Calculated properties

compound; space group; case; functional; remark; lowest principal value of the saddle's elastic dipole less the ground state's orientation average (positive if it expands the crystal) [eV]; middle principal value of the saddle's elastic dipole less the ground state's orientation average (positive if it expands the crystal) [eV]; highest principal value of the saddle's elastic dipole less the ground state's orientation average (positive if it expands the crystal) [eV]
HfO2; Pca21; Ti migration by the vacancy mechanism, path: the lowest for long-range travel along one line, on Hf's site, paired with a vacancy of Hf, charge -4; HSE06; "a rival form or path lies close; not checked against measurements"; -13.1; -10.4; 8.7
4H-SiC; P63mc; Zn migration by the interstitial mechanism, path: the lowest for long-range travel within one plane, charge +2; PBEsol; not checked against measurements; -5.8; -1.5; 11.7